Calculated properties

Q: What does vdW-DF3-opt2 give for SnGeSe₂ in Pmc2₁?
A: The net magnetic moment is 0.0 μB per atom.

Task: estimate the DFT-r2SCAN result for Th₅Pd₂Au in I4/mcm.
Answer: net magnetic moment 0.0 μB per atom

Q: What does DFT-r2SCAN give for Ni6Si2B in P-62m?
A: The net magnetic moment is 0.0 μB per atom.

Task: estimate the r2SCAN+rVV10 result for SnGe₃As₄ in P6̄m2.
Answer: net magnetic moment 0.0 μB per atom

Q: What does r2SCAN+rVV10 give for Pb₂(BF₄)F₃ in R3̄m?
A: The net magnetic moment is 0.0 μB per atom.

Q: What does DFT-r2SCAN give for YSF in P2₁3?
A: The net magnetic moment is 0.0 μB per atom.

Task: estimate the r2SCAN+rVV10 result for Ta4AgSe2 in P-4m2.
Answer: net magnetic moment 0.0 μB per atom

Q: What does DFT-r2SCAN give for InAsO4 in Cmcm?
A: The net magnetic moment is 0.0 μB per atom.